Crystal  Method  Remark  Result
single Ag adatom at a square-microfacet (A-type) step on the Ir(111) surface  transition-state theory on r²SCAN+rVV10  this method missed its lab check on barriers; only a scale, as the barrier is under 3 kT  terrace site-to-site jump frequency per path at 250 °C 1e+11 s⁻¹; terrace site-to-site jump frequency per path at 400 °C 1.8e+11 s⁻¹
isolated Zn adatom at the B-type step (triangular microfacet) on Hf(0001)  transition-state theory on PBEsol  the same calculation in r2SCAN+rVV10 missed its lab check on barriers  terrace site-to-site jump frequency per path at 25 °C 9.2e+08 s⁻¹; terrace site-to-site jump frequency per path at 100 °C 4.5e+09 s⁻¹; terrace site-to-site jump frequency per path at 250 °C 2.7e+10 s⁻¹; terrace site-to-site jump frequency per path at 400 °C 7.3e+10 s⁻¹
single Ag adatom at a square-microfacet (A-type) step on the Os(0001) surface  transition-state theory on PBEsol with r²SCAN+rVV10's prefactor  the same calculation in r2SCAN+rVV10 missed its lab check on barriers; only a scale, as the barrier is under 3 kT  terrace site-to-site jump frequency per path at 250 °C 1.1e+11 s⁻¹; terrace site-to-site jump frequency per path at 400 °C 1.9e+11 s⁻¹
isolated Rh adatom at the B-type step (triangular microfacet) on Pd(111)  transition-state theory on PBEsol  the same calculation in r2SCAN+rVV10 missed its lab check on barriers; the adatom is metastable, as it's lower once it enters or rearranges the surface; only a scale, as the barrier is under 3 kT  terrace site-to-site jump frequency per path at 100 °C 1.2e+11 s⁻¹; terrace site-to-site jump frequency per path at 250 °C 2.8e+11 s⁻¹; terrace site-to-site jump frequency per path at 400 °C 4.4e+11 s⁻¹
single Fe adatom at a square-microfacet (A-type) step on the Au(111) surface  transition-state theory on PBEsol with r²SCAN+rVV10's prefactor  the same calculation in r2SCAN+rVV10 missed its lab check on barriers; the adatom is metastable, as it's lower once it enters or rearranges the surface  terrace site-to-site jump frequency per path at 25 °C 3.9e+10 s⁻¹; terrace site-to-site jump frequency per path at 100 °C 8.6e+10 s⁻¹
single Sb adatom at a square-microfacet (A-type) step on the Rh(111) surface  transition-state theory on PBEsol  the same calculation in r2SCAN+rVV10 missed its lab check on barriers  terrace site-to-site jump frequency per path at 25 °C 4.8e+08 s⁻¹; terrace site-to-site jump frequency per path at 100 °C 2.5e+09 s⁻¹; terrace site-to-site jump frequency per path at 250 °C 1.7e+10 s⁻¹; terrace site-to-site jump frequency per path at 400 °C 4.9e+10 s⁻¹
single Sb adatom at a square-microfacet (A-type) step on the Al(111) surface  transition-state theory on RPBE with r²SCAN+rVV10's prefactor  the same calculation in r2SCAN+rVV10 missed its lab check on barriers  terrace site-to-site jump frequency per path at 25 °C 6.2e+08 s⁻¹; terrace site-to-site jump frequency per path at 100 °C 3.2e+09 s⁻¹; terrace site-to-site jump frequency per path at 250 °C 2e+10 s⁻¹; terrace site-to-site jump frequency per path at 400 °C 5.7e+10 s⁻¹